Computed values

a near-interface O interstitial at HfO2 on GaN(0001) (0.5 Å into the GaN from interface 1, the Ga face, (0001), of GaN against HfO2, bonded to 4 Ga at charge +1, bonded to 1 Ga + 1 Hf + 1 N at charge 0) was studied in TASK (remark: one site in one model; shallow levels aren't counted; includes a wider rearrangement of the stack; the defect moves or rebonds away from this site; its depth differs with its charge), where its equilibrium charge state with E_F = E_VBM of GaN equals 1 e and its lowest-energy charge state with the Fermi level at the GaN CBM equals 0.00 e. Within HISS, F on N's site with added H near the interface of Si3N4 on the polar faces of GaN (1.2 Å into the GaN from interface 1, the Ga face, (0001), of GaN against Si3N4) (remark: one site in one model; shallow levels aren't counted; its depth differs with its charge) is found to have an equilibrium charge state with E_F = E_VBM of GaN of 3 e and a lowest-energy charge state with the Fermi level at the GaN CBM of 1 e. an O vacancy with added H near the Al2SiO5/GaN(0001) interface (0.8 Å into the amorphous Al2SiO5 from interface 1, the Ga face, (0001), of GaN against Al2SiO5) was studied in DFT (r2SCAN) (remark: one site in one model; shallow levels aren't counted; the passivant doesn't stay bonded at the defect), where its equilibrium charge state with E_F = E_VBM of GaN equals 3 e and its lowest-energy charge state with the Fermi level at the GaN CBM equals 1 e.